First-principles data

HISS run on O vacancy near the amorphous HfO2/amorphous In3GaZn2O8 interface, 0.1 Å into the amorphous HfO2 from interface 2, at a site bonded to 2 Hf + 1 Zn (remark: one site in one model; shallow levels aren't counted; a nearby site is lower; a lower state of another sort isn't counted; a lower structure may be missing) finished: q for E_VBM ≤ EF ≤ E_CBM in a-In3GaZn2O8 = 2 e
HISS run on missing O atom with F added, near the boundary of amorphous Al2O3 on amorphous In3GaZn2O8, 0.4 Å into the amorphous Al2O3 from interface 1 (remark: one site in one model; shallow levels aren't counted) finished: q for E_VBM ≤ EF ≤ E_CBM in a-In3GaZn2O8 = 1 e